Nb3V3Mo6Si4 in No. 1
functional: DFT (LDA)
remark: doubtful: it includes the strain energy of another functional's geometry
energy of mixing from V3Mo3Si2 and Nb3Mo3Si2 in the R32 structure: 27.11 meV/atom